{"formula": "hexagonal Mg15Mn", "sg": "#187", "xc": "DFT (r2SCAN)", "Mn 3d PDOS per atom integrated over occupied states": 5.6, "occupied Mn 3d band center relative to the Fermi level [eV]": -3.57}
{"formula": "orthorhombic Cs2ThF6", "sg": "#71", "xc": "DFT (r2SCAN)", "volume [Å³ per atom]": 21.8}
{"formula": "monoclinic CaMoO3", "sg": "#14", "xc": "hybrid DFT (HSE06)", "highest Mo on-site moment magnitude within atom-centered spheres [μB]": 1.01}
{"formula": "Ni2RhZn2", "sg": "C2/m", "xc": "DFT (r2SCAN)", "Ni 3d PDOS per atom integrated over occupied states": 9.0, "occupied Ni 3d band center relative to the Fermi level [eV]": -1.66, "Rh 4d PDOS per atom integrated over occupied states": 8.7, "occupied Rh 4d band center relative to the Fermi level [eV]": -2.60, "Zn 3d PDOS per atom integrated over occupied states": 10, "occupied Zn 3d band center relative to the Fermi level [eV]": -7.43}
{"formula": "orthorhombic Cs2PaSe3", "sg": "#63", "xc": "r2SCAN+rVV10", "electron density-of-states effective mass [mₑ]": 11, "conduction-band effective DOS at 300 K [per cm³]": 9.4e+20, "E(next same-spin CB) − E(lowest CB) [eV]": 0.00, "energy of the opposite-spin conduction band minimum above the CBM [eV]": 0.40, "mh* [mₑ]": 30, "density-of-states mass md* for holes [mₑ]": 12}
{"formula": "hexagonal Sc3Mg3PdGe2", "sg": "#189", "xc": "DFT (r2SCAN)", "position of the reflectivity dip [nm]": 590, "R_min at the reflectivity dip [%]": 48}
{"formula": "Nb2MoCo", "sg": "P4/mmm", "xc": "DFT (r2SCAN)", "μ_0M_s [T]": 0.26, "Fermi-level spin polarization [%]": 45}
{"formula": "rhombohedral CuMnIn4S8", "sg": "#160", "xc": "DFT (r2SCAN)", "bulk modulus B0 [GPa]": 76}